non-resonant production of the fragment ion pair Mo⁺ + NH$_{2}$⁻ by electron impact on gaseous Mo(NH$_{2}$) by r²SCAN-D4//ωB97X-D3(BJ) (remark: not checked against measurements; a structure keeps a stray imaginary mode) -> thermodynamic threshold energy at 0 K 9.54 eV
gas-phase dissociative electron attachment e⁻ + SiF3(SMe) → SiF3⁻ + SMe by ωB97M-V//ωB97X-D3(BJ) (remark: not checked against measurements) -> thermodynamic threshold energy at 0 K 1.51 eV
gas-phase dissociative ionization e⁻ + SH(NEt2) → SH⁺ + NEt2 + 2 e⁻ by ωB97M-V//ωB97X-D3(BJ) (remark: not checked against measurements) -> thermodynamic threshold energy at 0 K 12.89 eV
electron-induced loss of a singly charged sulfur cation from gas-phase WSF$_{4}$ leaving neutral WF$_{4}$ and 2 free electrons by CCSD(T)//ωB97X-D3(BJ) (remark: not checked against measurements) -> thermodynamic threshold energy at 0 K 15.10 eV
the gas-phase ion-pair formation e⁻ + ZrHF3 → ZrHF2⁺ + F⁻ + e⁻ by B2GP-PLYP-D3(BJ)//ωB97X-D3(BJ) (remark: not checked against measurements) -> thermodynamic threshold energy at 0 K 11.21 eV
gas-phase ion-pair formation e⁻ + EtNH2 → NHEt⁺ (rearranged) + H⁻ + e⁻, parent molecule: ethylamine by r²SCAN-D4//ωB97X-D3(BJ) (remark: not checked against measurements) -> thermodynamic threshold energy at 0 K 8.75 eV
gas-phase dissociative electron attachment e⁻ + HfCp2Br2 → HfCpBr2⁻ + Cp by r²SCAN-D4//ωB97X-D3(BJ) (remark: not checked against measurements; a ground state's spin is unsure) -> thermodynamic threshold energy at 0 K 2.96 eV
dissociative electron ionisation of an isolated LuI molecule into Lu⁺, neutral I and 2 outgoing electrons by r²SCAN-D4//ωB97X-D3(BJ) (remark: not checked against measurements; includes a large, rough spin-orbit shift) -> thermodynamic threshold energy at 0 K 9.72 eV